Compound & Functional & Remark & Result \\
\hline
Al (100) [Fm-3m]/RbF (100) [Fm-3m] stack, coincidence cell 2 & r²SCAN+rVV10 & this method failed a lab check: work of separation & work of separation 0.408 J/m² \\
Ag (100) [Fm-3m]/Ti$_{4}$O$_{5}$ (001) [I4/m] stack & r²SCAN+rVV10 & - & work of separation 1.37 J/m²; shortest distance across 2.58 Å; contact potential 2.20 eV \\
Mg (10-10) [P6$_{3}$/mmc]/HfN (100) [Fm-3m] stack & r²SCAN+rVV10 & - & work of separation 1.46 J/m²; shortest distance across 2.24 Å; contact potential 1.42 eV \\
TiGa$_{3}$ (112) [I4/mmm]/Rb$_{2}$S (110) [Fm-3m] stack & r²SCAN+rVV10 & this method failed a lab check: work of separation & work of separation 0.773 J/m² \\
ThSe (100) [Fm-3m]/LaRh (111) [Cmcm] stack & r²SCAN+rVV10 & - & work of separation 1.40 J/m²; shortest distance across 2.52 Å; contact potential -0.423 eV \\
CaTiO$_{3}$ (010) [Pnma]/Ta$_{3}$N$_{5}$ (110) [Cmcm] stack & r²SCAN+rVV10 & - & work of separation 1.69 J/m²; shortest distance across 1.93 Å; interface dipole -0.188 eV \\
TiO$_{2}$ (101) [I4$_{1}$/amd]/BP (110) [F-43m] stack & r²SCAN+rVV10 & - & work of separation 0.881 J/m²; shortest distance across 1.47 Å; interface dipole -0.412 eV \\
TiN (100) [Fm-3m]/Al (100) [Fm-3m] stack & r²SCAN+rVV10 & - & work of separation 1.34 J/m²; shortest distance across 2.02 Å; contact potential -1.58 eV \\
Fm-3m Na2Te(111) on I-42d CuInS2(101) & r²SCAN+rVV10 & - & work of separation 0.382 J/m²; shortest distance across 2.62 Å; interface dipole -1.64 eV \\
P42/mnm TaO2(100) on F-43m BAs(110) & r²SCAN+rVV10 & this method failed a lab check: work of separation & work of separation 1.35 J/m² \\
Zr$_{3}$GeO$_{8}$ (001) [I-42m]/ZrO$_{2}$ (001) [P4$_{2}$/nmc] stack & r²SCAN+rVV10 & - & work of separation 3.33 J/m²; shortest distance across 2.13 Å; interface dipole -0.209 eV \\
Sr(111) on Al-ended V2AlC(0001) (211 MAX structure) & r²SCAN+rVV10 & - & work of separation 1.50 J/m²; work of adhesion (at most twice the metal's surface energy) 0.859 J/m²; contact angle 0 degrees; spacing 2.82 Å \\